Crystal	Space group	Case	Functional	Remark	Result
Al adatom on Au-terminated fluorite AuAl2(100)	-	most stable bulk-truncated termination	PBEsol	the same calculation in r2SCAN missed its lab check on pure metals' adatoms; its lowest form is 2 × Al vacancy plus 3 × Al adatom; may not be converged with the cell's size; this ideal face wouldn't be stable in equilibrium	activation energy for migration 0.85 eV; saddle-point energy relative to the unreconstructed defect 0.10 eV
the reaction CH3CH* → CH3* + CH* on Ru(10-11)	-	-	rev-vdW-DF2	this method missed its lab check	activation energy from the adsorbed reactant 0.94 eV
Ir	Fm-3m	in uniaxial strain normal to (111), lateral lattice held	r2SCAN	past the first instability in r2SCAN	in-plane normal stress along [1-10] at maximum stress (tension positive) 19.7 GPa; normal stress along the in-plane direction transverse to [1-10] at the highest stress (tensile positive, compressive negative) 19.7 GPa; shortest interatomic distance d(Ir–Ir) at the highest stress for pairs that were neighbours before straining 2.72 Å; length of the longest original Ir–Ir bond at the stress maximum 3.05 Å
clean GaAs(001) β2(2×4)	-	reaction H2O(g) → OH* + H* (dissociative adsorption) at the two atoms of one dimer (bare As and bare As), for a top dimer in a 2.55 nm² periodic cell	transition-state theory on rev-vdW-DF2//r²SCAN+rVV10	r2SCAN+rVV10 missed its lab check on barriers	log10 of the number of barrier crossings per second per free site from the gas at 1 Torr, 400 °C -10.9; log10 of the number of barrier crossings per second per free site from the gas at 1 Torr, 550 °C -8.3; log10 of the number of barrier crossings per second per free site from the gas at 1 Torr, 700 °C -6.4; log10 k (s⁻¹) for barrier crossing from the adsorbed state, 400 °C -5.0; log10 k (s⁻¹) for barrier crossing from the adsorbed state, 550 °C -1.7; log10 k (s⁻¹) for barrier crossing from the adsorbed state, 700 °C 0.7
amorphous Ga2O3	-	Ga atom (bonded to 5 O; to 4 O without the defect; 3.18 Å from the defect) at interstitial H (charge +1; as a hydroxyl; nearest metals Ga at 2.3 Å, Ga at 2.6 Å, Ga at 2.7 Å, Ga at 2.8 Å and Ga at 2.9 Å)	LAK on r²SCAN geometries	such values missed their lab check; a learned potential made the glass; includes a lasting rearrangement of the glass	gallium-71 quadrupolar coupling C_Q 22.3 MHz
single Mo atom on freestanding 1H-MoSe2 monolayer with one Se vacancy in the top Se layer	-	binding site reached from above the sheet	r²SCAN+rVV10	-	QTAIM charge of Mo 0.49 e; Hirshfeld moment on Mo 1.94 Bohr magnetons; total spin moment of the cell 2 Bohr magnetons; smallest Mo···Mo distance 2.53 Å
sapphire (aluminum oxide)	-	Cu(i) defect, in the most stable geometry along its diffusion pathway	PBEsol	not checked against measurements	relaxation volume at charge +1, Fermi level at the top of the valence band 10.8 Å^3; ΔV_rel (q = +1, E_F = E_C) 19.0 Å^3
clean NiAl(110) surface	-	surface Ni atom (bonded to 6 Al and 4 Ni, and to Mo of the adsorbate; 0.2 Å below the adsorbate-free surface's top heavy atom) beside intact adsorbed MoOCl4, adsorbed at an areal density of 1.08/nm²	r²SCAN+rVV10	may be in another magnetic state; at best metastable, as a reacted form is lower	shortest Ni–Al bond length 2.34 Å; longest Ni–Al bond length 2.61 Å; length of the shortest nickel–nickel bond 2.69 Å; largest bonded Ni–Ni distance 3.06 Å; distance from surface Ni to the bonded Mo atom of the adsorbate 2.61 Å
ordered Mg0.5Zn0.5Ag	Fm-3m, #225	-	PBEsol	not checked against measurements	squared intraband plasma frequency in energy units, ħ²ω_p² 77.7 eV²
AlMo3	Pm-3n, #223	oxygen diffusing interstitially, P_H2O = P_H2 = 1 bar, hypothetical dilute solution with compound formation suppressed	r²SCAN+rVV10 + harmonic transition-state theory on rescaled r²SCAN geometries and vibrations	not checked against measurements	log10 permeability in atoms/(m·s) at 100 °C -15.2; log10 permeability in atoms/(m·s) at 400 °C 0.8; log10 permeability in atoms/(m·s) at 800 °C 8.4
V_O–2Cl complex near the interface of a-Al2O3 on a-InGaZnO4	-	d_int = 0.6 Å (in a-Al2O3, from interface #1)	r2SCAN	one site in one model; one charge is only metastable; the glass itself may hold the carrier; the same calculation in HSE06 missed its lab check	(+2/+1) charge transition level above the a-InGaZnO4 VBM 0.20 eV; (+2/0) charge transition level above the a-InGaZnO4 VBM 0.01 eV; (+1/0) charge transition level above the a-InGaZnO4 VBM -0.19 eV
copper (Cu)	Fm-3m, #225	Bi(Cu) defect	LAK + defect scattering theory	-	dilute-limit defect resistivity per at.% 4.90 μΩ cm per at.%
a-InGaZnO (In:Ga:Zn = 1:3:6)	-	O atom (bonded to 2 Ga and 2 Zn at 1.83 to 2.21 Å), non-defective cell, melt-quench realization 2	LAK on r²SCAN geometries	such values missed their lab check; a learned potential made the glass	NQCC C_Q for ¹⁷O -2.94 MHz
H interstitial near the interface of pseudomorphic Al0.25Ga0.75N with GaN(0001)	-	0.1 Å into the Al0.25Ga0.75N from interface 2, the N face, (000-1), of GaN against Al0.25Ga0.75N, bonded to 1 Ga + 1 N at charge +1, bonded to 1 Al + 2 Ga at charge -1	r2SCAN	one site in one model; one charge is only metastable; the same calculation in HSE06 missed its lab check	Fermi level position above the GaN VBM where the stable charge state changes between +1 and 0 2.95 eV
α-PbO2-type TiO2 with 7 Ge for Ti in 8 formula units	-	one quasi-random cell, stress-free	r²SCAN+rVV10	this method missed its lab check; these methods wrongly put other TiO2 phases below rutile; the α-PbO2-type cell's phonons weren't tested	energy with the rutile phase taken as zero 65.8 meV per formula unit
3R-molybdenum disulphide	R3m, #160	H(i) defect	DD-RSH-CAM	a lower state may be missing; a charge may not be stable; not checked against measurements	zero-phonon energy for hole capture at a centre of charge 0 0.91 eV; relaxation energy for hole capture in charge state 0 0.67 eV
dissociation of Si2Cl6 into Si(SiCl3)Cl2 and Cl in the gas phase	-	-	B2GP-PLYP-D3(BJ)//ωB97X-D3(BJ)	not checked against measurements	ΔE_diss(0 K) 4.53 eV
TiSi2	Fddd	dissolved Pd, rich limits set by the pure elements or spontaneous vacancies, ignoring other compounds	PBEsol on r²SCAN geometries	the same calculation in r2SCAN missed its lab check; this route is in doubt	Q (V_Si mechanism, equilibrium, Ti-rich, from the most stable site) 2.29 eV; activation energy for Si-vacancy-mediated diffusion at equilibrium under Si-rich conditions, referenced to the most stable site 5.11 eV
alpha-magnesium metal	-	-	PBEsol + Boltzmann transport with electron-phonon scattering	the same calculation in r2SCAN missed its lab check on Hall coefficients for a constant mean free path	ordinary low-field Hall coefficient R_H for B ∥ a at 295 K (negative for electrons) -0.670 ×10⁻¹⁰ m³/C; normal Hall coefficient at 295 K in a weak magnetic field parallel to c (negative for n-type conduction) -1.00 ×10⁻¹⁰ m³/C; ordinary R_H at 295 K (low-field limit, directional average, negative if electron-like) -0.782 ×10⁻¹⁰ m³/C; phonon-limited μ_H at 295 K (from directional averages) 21 cm²/(V s)
homogeneous gas reaction ZrF4 + CH3 → ZrF3 + CH3F (abstraction route)	-	-	PBE0-D3(BJ)//ωB97X-D3(BJ)	the same calculation in ωB97M-V missed its lab check on transition metals' reaction enthalpies	ΔH_r(T = 298 K) 181.8 kJ/mol
loss of one H atom from adsorbed CH2NC to the Co(0001) surface, leaving CHNC* and H*	-	-	harmonic transition-state theory on optB88-vdW//rev-vdW-DF2	the same calculation in rev-vdW-DF2 missed its lab check on barriers	decadic logarithm of the forward rate coefficient in s⁻¹ at 200 °C 8.1; decadic logarithm of the forward rate coefficient in s⁻¹ at 300 °C 8.9; decadic logarithm of the forward rate coefficient in s⁻¹ at 400 °C 9.4; log10(k_rev/s⁻¹) at 300 °C, per site at unit coverages 9.0
a-InGaZnO (In:Ga:Zn = 1:3:2)	-	O atom (bonded to 2 Ga and 1 Zn at 1.84 to 2.01 Å) (the lower in coupling of 2 such), non-defective cell, melt-quench realization 2	LAK on r²SCAN geometries	such values missed their lab check; a learned potential made the glass	NQCC C_Q for ¹⁷O 4.64 MHz
Hf0.5Zr0.5O2 (polar orthorhombic, Pca2_1) co-doped with Gd on 6.25% and Ti on 3.12% of cation sites, with charge-compensating vacancies on 1.56% of the O sublattice	-	at zero stress, one Zr15Hf14Gd2TiO63 SQS realization, spatially uniform switching, roles of polar and spacer layers exchanged	LDA	the same calculation in r2SCAN+rVV10 missed its lab check; real films switch at far lower fields	intrinsic coercive field from the maximum slope of the switching path, forward 7.5 MV/cm; intrinsic E_c from the steepest slope of the path (backward) 6.9 MV/cm
an O vacancy in amorphous In-Ga-Zn oxide (In:Ga:Zn = 4:2:3)	-	mean over O sites bonded to 2 In + 1 Ga + 1 Zn	r2SCAN	a learned potential made the glass; not checked against measurements	ΔE_site relative to the average oxygen site (charge +2) -0.12 eV
dried a-SiO2 slab with a free OH coverage of 1.4 nm⁻² and strained Si exposed at the surface	-	surface O atom (bonded to H and Si; donating an H bond to S; 1.3 Å below the adsorbate-free surface's top heavy atom) beside reacted EtSH (split into C2H5S (on Si) and H (on O)), adsorbed at an areal density of 0.69/nm²	HSE06 ΔSCF on r²SCAN+rVV10 geometries	its lab check passed, but had no case like this; one small patch, and a learned potential made the glass; the surface is metastable, as it has a lower form; other products may be lower	E_B(O 1s) (adsorbate-free surface E_vac = 0, calibrated to one experimental line) 537.61 eV; O 1s CLS relative to the substrate component -0.55 eV
isolated Fe⁰–Bi⁰ atom pair	-	state: lowest found, energy reference: free atoms	scalar-relativistic r²SCAN	not checked against measurements; lacks spin-orbit coupling, which matters here	interatomic potential at 1 Å 196.3 eV; interatomic potential at 1.1 Å 127.3 eV; interatomic potential at 1.2 Å 82.74 eV; interatomic potential at 1.3 Å 53.98 eV; interatomic potential at 1.4 Å 35.13 eV; interatomic potential at 1.5 Å 22.60 eV
baddeleyite-type hafnia	-	(S(O) + N(i)) complex, charge -3, on the O site with 3 Hf at 2.04 to 2.14 Å, atom: Hf with 5 O at 2.04 to 2.46 Å, 1 N at 2.06 Å and 1 S at 2.51 Å, 2.1 Å from the defect	PBEsol ΔSCF on r²SCAN geometries	such values missed their lab check, which had only other elements; the frozen core may make Hf's shifts 10 to 20% too large	Hf 4f XPS chemical shift relative to the defect-free host -1.17 eV
Zr–N bond cleavage in Zr(OH)3-NHZr(OH)3 (a cluster model of an oxidized zirconium nitride surface) by OH⁻ in aqueous solution	-	hydrolysis in 1 M etchant with 3 extra explicit solvent waters	r²SCAN-D4/SMD//B3LYP-D4	this method missed its lab check; the change with temperature is unreliable; rough, as its top isn't a saddle; the metal has fewer neighbors than in many solids, so may react far more easily than its film; the metal may hold too few waters; ωB97M-V's barriers on metals are below measured ones; forms with a further bridge, which can be much lower, were left out	common logarithm of the transition-state theory (TST) rate per bond per second in 1 molar etchant at 80 °C 6.7
wurtzite Al0.67Sc0.33N with Ga on 50% of the cation sites	-	stress-free, one quasi-random Ga24Sc16Al8N48 cell	r²SCAN+rVV10	-	density ρ 4.709 g cm⁻³; effective polar optical phonon frequency in the plane normal to c 557 cm⁻¹; effective polar phonon frequency (∥ c) 477 cm⁻¹
O-site F in amorphous In-Zn mixed oxide ([In]:[Zn] = 1:1)	-	O site originally coordinated by four In atoms at 2.10, 2.14, 2.17 and 2.18 Å	HSE06	a learned potential made the glass; not checked against measurements; one site in one model	(+1/−1) CTL below the CBM -1.24 eV
OH-terminated amorphous Ta2O5 (4.7 OH nm⁻²)	-	reaction O-[C3H9Si]* + HfCl4 → O-HfCl3* + [C3H9Si]Cl at a full inhibitor layer of (dimethylamino)trimethylsilane (bound by SiMe3(NMe2) + H* → SiC3H9* + C2H7N; 3.9 per nm²), less one molecule per cell,, 10 Pa gas pressure, 1.27 nm² cell	transition-state theory on r²SCAN+rVV10	not checked against measurements; one patch of a glass that a learned potential made; the slab has a lower form; with estimated vibrations	lg(r_net / s⁻¹) per site, competing pathways excluded, T = 150 °C -14.8; lg(r_net / s⁻¹) per site, competing pathways excluded, T = 250 °C -12.1; lg(r_net / s⁻¹) per site, competing pathways excluded, T = 350 °C -10.2
clean W(110) surface	-	reaction HfCl4 → HfCl3* + Cl* at a full inhibitor layer of pentanenitrile (bound by BuCN → C5H8N* + ½ H2; 2.7 per nm²), 10 Pa gas pressure, 1.48 nm² cell	transition-state theory on rev-vdW-DF2//r²SCAN+rVV10	not checked against measurements; from a constrained structure, not a true saddle; the product can fall back, so it assumes a further step that takes 1 s; the top may be a constrained point on the way into the layer; with estimated vibrations	lg(r_net / s⁻¹) per site, competing pathways excluded, T = 150 °C -5.8; lg(r_net / s⁻¹) per site, competing pathways excluded, T = 250 °C -7.4; lg(r_net / s⁻¹) per site, competing pathways excluded, T = 350 °C -8.4